amorphous indium-gallium oxide (1:5 In:Ga), O atom (neighbours Ga at 1.88 Å (which has 5 O), Ga at 1.92 Å (5 O), Ga at 1.92 Å (5 O)), pristine, quenched model 7, 1 eV broadening, energies calibrated against the measured ZnO peak by r2SCAN with half a core hole (remark: such values missed their lab check; a learned potential made the glass) => oxygen K-edge photoabsorption onset (defined by σ reaching 0.25 Mb) 533.34 eV, intensity-weighted mean energy of the O K-edge absorption (528–548 eV) 539.53 eV, oxygen K-edge absorption peak energy (1st of 3 peaks) 535.2 eV, O K-edge photoabsorption peak location (no. 2 of 3) 539.0 eV, energy of the 3rd of 3 peaks in the O K-edge XAS spectrum 543.8 eV
amorphous gallium-zinc oxide (5:1 Ga:Zn), O atom (neighbours Ga at 1.89 Å (which has 5 O), Ga at 1.92 Å (5 O), Ga at 2.04 Å (5 O)), pristine, quenched model 7, 1 eV broadening, energies calibrated against the measured ZnO peak by r2SCAN with a full core hole (remark: such values missed their lab check; a learned potential made the glass) => oxygen K-edge photoabsorption onset (defined by σ reaching 0.25 Mb) 532.12 eV, intensity-weighted mean energy of the O K-edge absorption (528–548 eV) 538.87 eV, oxygen K-edge absorption peak energy (1st of 2 peaks) 534.1 eV, O K-edge photoabsorption peak location (no. 2 of 2) 541.5 eV